compound  symmetry  system  functional  remark  result
V3PN  Cmcm  (110)-oriented surface, 11.7-Å-thick slab  HSE06  -  density of states within about 0.2 eV of the Fermi level 0.480 states/eV per atom
titanium(IV) sulfide (TiS2)  I4_1/amd  tellurium substitutional on titanium, 1 of 8 replaced  AM05  -  calculated gap between filled and empty levels 0.016 eV
L12-ordered CuAu3  -  rhenium substitutional on copper, 1 of 8 replaced  r2SCAN  -  lattice constant a 4.019 Å; mean distance from the doped site to its 12 nearest neighbours 2.846 Å; change in volume per atom 0.558 %
Ba2ThS6  P42/nmc  (100) surface, 10.9 Å film  HSE06  -  electron affinity 2.72 eV
Ga3Cu4AgY2  P-4m2  neutral yttrium vacancy, supercell of 30 atoms  LDA  -  density of states within about 0.4 eV of the Fermi level 0.520 states/eV per atom
AlZnZr2  Amm2  (010)-oriented surface, 5.0-Å-thick slab  r2SCAN  -  surface energy 1.79 J/m²
Al2AuPtCa  P4/nmm  (100)-oriented surface, 6.4-Å-thick slab  r2SCAN  -  mean distance to the nearest neighbour 2.626 Å; distance between the film's outermost nuclei 4.701 Å; shortest distance between two atoms 2.455 Å
Ta4Mo  I4/mmm  (001) surface, 8.2 Å film  rMS-RPBEl  -  work function 3.77 eV
CrCuAl  P4/nmm  Zn substituting for Al, 1 in 8  r2SCAN  -  lattice constant a 2.940 Å; lattice constant c 8.523 Å; mean distance from the doped site to its 14 nearest neighbours 2.696 Å; change in volume per atom -0.053 %
Ga4In2P5As  R3  germanium substitutional on phosphorus (next to 4 Ga), 1 of 10 replaced  PBEsol+D3(BJ)  doubtful: it includes the strain energy of another functional's geometry  substitution energy 1.21 eV
BiNa2SbTe4  P2/m  titanium substitutional on antimony, 1 of 4 replaced  PBEsol  -  net spin moment of the cell 1 μB; largest spin moment on one atom 0.871 μB
AgAuC4N4  P2/c  -  revM11  -  calculated widest gap near the Fermi level 9.481 eV; calculated gap between filled and empty levels 9.481 eV
ZnW4Ta5  P4/mmm  -  SevenNet-l3i5 (machine-learned potential)  -  bulk modulus 233 GPa
Ga2AlSb3  P63mc  -  HSE06  -  calculated widest gap near the Fermi level 0.936 eV; calculated gap between filled and empty levels 0.936 eV
WTi2VC4  P-1  Zr substituting for W, 1 in 4  PBEsol  -  density of states within about 0.4 eV of the Fermi level 0.375 states/eV per atom
WNi4  I4/m  (101) surface, 9.0 Å film  r2SCAN+rVV10  -  density of states within about 0.2 eV of the Fermi level 0.860 states/eV per atom